DFT results

crystal; system; theory; remark; standard deviation of per-atom In 1s binding-energy shifts in the initial-state approximation [eV]; most negative initial-state In 1s XPS chemical shift from the mean binding energy [eV]; maximum ΔEB(In 1s) (initial-state, relative to the atoms' mean) [eV]
underdense amorphous InGaZnO4 of density 5.24 g/cm³; 24 In atoms, defect-free quenched configuration #1; r²SCAN; "not checked against measurements; a learned potential made the glass"; 0.31; -0.57; 0.59
amorphous multicomponent oxide with In, Ga and Zn cations in a mole ratio of 1:1:2; 18 In atoms, defect-free quenched configuration #3; r²SCAN; "not checked against measurements; a learned potential made the glass"; 0.29; -0.65; 0.40
amorphous In-Zn oxide (In:Zn = 1:5); 12 In atoms, defect-free, quenched sample 1; r²SCAN; "not checked against measurements; a learned potential made the glass"; 0.18; -0.31; 0.21
amorphous multicomponent oxide with In, Ga and Zn cations in a mole ratio of 2:1:1; 36 In atoms, defect-free quenched configuration #6; r²SCAN; "not checked against measurements; a learned potential made the glass"; 0.29; -0.73; 0.46
amorphous indium-zinc oxide (5:1 In:Zn); 60 In atoms, defect-free quenched configuration #2; r²SCAN; "not checked against measurements; a learned potential made the glass"; 0.25; -0.61; 0.58
amorphous indium-gallium oxide (3:1 In:Ga); 54 In atoms, defect-free quenched configuration #3; r²SCAN; "not checked against measurements; a learned potential made the glass"; 0.26; -0.79; 0.42
amorphous indium-zinc oxide (2:1 In:Zn); 48 In atoms, defect-free quenched configuration #1; r²SCAN; "not checked against measurements; a learned potential made the glass"; 0.26; -0.51; 0.60
amorphous In-Ga-Zn oxide (In:Ga:Zn = 4:2:3); 32 In atoms, defect-free, quenched sample 4; r²SCAN; "not checked against measurements; a learned potential made the glass"; 0.28; -0.56; 0.67